Computed values

Compound	Space group	Case	Functional	Remark	Result
gaseous Zn(OH)2	-	-	PBE0-D3(BJ)	-	R(Zn-O), central atom-ligand 1.754 Å; IAO partial charge of the central Zn atom 1.43 e; QTAIM charge on the central Zn 1.22 e
amorphous Ga-Zn-O with Ga:Zn = 2:1	-	O atom (bonded to 3 Ga at 1.83 to 1.91 Å), defect-free quenched configuration #1	r2SCAN	such values missed their lab check; a learned potential made the glass	¹⁷O quadrupolar coupling constant C_Q 5.05 MHz; quadrupole asymmetry parameter η 0.26
amorphous InGaZnO4	-	In atom (with a share of the trapped electrons; neighbours O at 2.07, 2.18 and 2.38 Å; nearest metal Ga at 2.81 Å; 4.03 Å from the defect) at an O vacancy holding one H (charge -1; as H on metal; the missing O was bonded to 3 In and 1 Zn; nearest metals In at 2.1 Å, Zn at 2.3 Å, In at 2.5 Å, In at 2.8 Å and Ga at 3.0 Å)	LAK ΔSCF on r2SCAN geometries	not checked against measurements; a learned potential made the glass; it may ionize in a larger cell; metals trap two of the electrons, and in HSE06 such forms are almost never as stable as charge +1; includes a lasting rearrangement of the glass; without the cell's charged background, about 0.2 eV higher per unit of positive charge	In 3d chemical shift in binding energy, referenced to the average of all In sites in the defect-free film -0.49 eV
clean (-111)-oriented monoclinic HfO2 surface	-	surface Hf atom (bonded to 6 O, and to F of the adsorbate; 1.2 Å below the adsorbate-free surface's top heavy atom) beside reacted hexafluoroacetylacetone (enol) (split into C5HF6O2 (on Hf) and H (on O)), surface concentration Γ = 0.76 nm⁻²	r2SCAN ΔSCF on r2SCAN+rVV10 geometries	its lab check passed, but had no case like this; other products may be lower; less sure for a transition metal in a compound	ΔEB(Hf 4f7/2) relative to the substrate line 0.27 eV; Hf 4f7/2 XPS shift due to initial-state effects, measured from the substrate's own peak 0.20 eV; final-state contribution to the Hf 4f7/2 core-level shift relative to the substrate peak 0.07 eV
polar orthorhombic (Pca21) ZrO2 with La on 3.12% of the cation sites and Nb on 3.12% of the cation sites	-	stress-free, one quasi-random Zr30LaNbO64 cell, uniform polarization reversal through the tetragonal structure	LDA	not checked against measurements	ferroelectric switching barrier 33.2 meV per formula unit; energy of the switched state referenced to the as-built state, dopants staying on the same sites -4.0 meV per formula unit; Psp (half the switching charge along c) 55.5 μC cm⁻²
calcium nickel silicide CaNi2Si2	I4/mmm	single-crystalline, (100) top surface, in-plane current with I ⟂ [010], specularity parameter p = 0 at all surfaces	r2SCAN + a Boltzmann size-effect model	not checked against measurements; its bulk resistivity comes from a calculation that missed its lab check	resistivity of a 5 nm wide square wire at 295 K 26.9 μΩ·cm; resistivity of a 10 nm wide square wire at 295 K 19.6 μΩ·cm; resistivity of a 20 nm wide square wire at 295 K 15.7 μΩ·cm
amorphous In-Ga-Zn oxide (In:Ga:Zn = 1:1:2)	-	O atom (bonded to 1 In, 1 Ga and 1 Zn; to 1 In, 1 Ga and 2 Zn without the defect; 2.84 Å from the defect) at an O vacancy (charge +2; the missing O was bonded to 1 In and 3 Zn; nearest metals In at 2.1 Å, Zn at 2.3 Å, Zn at 2.5 Å, Zn at 2.8 Å and Ga at 3.4 Å)	HSE06 on r2SCAN geometries	such values missed their lab check; a learned potential made the glass	¹⁷O quadrupolar coupling constant C_Q 6.03 MHz
CH3CHCH2 adsorbed on Co/Si-terminated CoSi(100)	-	-	r2SCAN+rVV10//rev-vdW-DF2	the same calculation in rev-vdW-DF2 missed its lab check; the slab's lower magnetic state isn't used	binding energy to the surface (negative if bound) -1.47 eV; formation energy relative to CH4(g) and H2(g) 1.70 eV
amorphous In-Ga-O with In:Ga = 1:1	-	In atom (bonded to 7 O; to 6 O without the defect; 3.21 Å from the defect) at interstitial H (charge +1; as a hydroxyl; nearest metals Ga at 2.4 Å, In at 2.7 Å, Ga at 3.0 Å, Ga at 3.0 Å and In at 3.1 Å)	r2SCAN	such values missed their lab check, which had only other elements; a learned potential made the glass	¹¹⁵In quadrupole coupling C_Q (eQV_zz/h) -180 MHz; quadrupole asymmetry parameter η 0.86
amorphous Al2O3 film surface with an areal OH density of 7.2/nm²	-	reaction [C2H5O]* + Mo(CO)6 → [C2H5O]Mo(CO)5* + CO at a full inhibitor layer of ethanol (bound by EtOH + OH* → C2H5O* + H2O; 5.4 per nm²), surface cell area 1.11 nm², p = 10 Pa	transition-state theory on r2SCAN+rVV10	not checked against measurements; one patch of a glass that a learned potential made; the slab has a lower form; with estimated vibrations	common logarithm of the net per-site reaction rate in s⁻¹ at 150 °C, competition from other reactions ignored -15.2; common logarithm of the net per-site reaction rate in s⁻¹ at 250 °C, competition from other reactions ignored -12.3; common logarithm of the net per-site reaction rate in s⁻¹ at 350 °C, competition from other reactions ignored -10.4
niobium mononitride (NbN)	P-6m2	vacancy-mediated migration of Ru, on the N sublattice, in a pair with one N vacancy	PBEsol on r2SCAN geometries	the same calculation in r2SCAN missed its lab check; may not be converged with the cell's size; a lower path may be missing	Q at fixed vacancy concentration 1.35 eV
HfCl4 + SiH3OH → Hf(OSiH3)Cl3 + HCl transition state (gas phase)	-	singlet path; second reactant: a molecular model of a lone silanol, in its smallest model; surface modeled: silica	ωB97X-D3(BJ)	-	imaginary-mode wavenumber (magnitude) 551 cm^-1; net charge of the first reactant fragment from Hirshfeld population analysis 0.02 e
Mo(NH)(PF3) adsorbed on the Mo/N-terminated (001) surface of β-Mo2N	-	-	rev-vdW-DF2	this method missed its lab check; some starts fell apart, so it may be short-lived	formation energy relative to Mo(s), HF(g), PH3(g), NH3(g) and H2(g) -2.30 eV
the reaction Ir(CH2CHCH2)* + O* → Ir(CH2CCH2)* + OH* on Ir(111)	-	-	optB88-vdW//rev-vdW-DF2	this method puts whole depositions too far uphill	ΔE of reaction with adsorbates at infinite separation 0.67 eV
one Ta atom on a perfect, vacancy-free 1H-MoSe2 ML sheet (freestanding)	-	at the site where it adsorbs	r2SCAN+rVV10	this method missed its lab check	atom-to-midplane distance of the sheet 3.15 Å
magnesium aluminum oxide spinel	-	Re substitutional on Mg (Re_Mg)	HSE06	this charge state isn't settled	minimum Re–O interatomic distance in charge state -1 1.92 Å; off-centre displacement of the Re atom at charge -1 0.48 Å; minimum Re–O interatomic distance in charge state -2 1.93 Å; off-centre displacement of the Re atom at charge -2 0.68 Å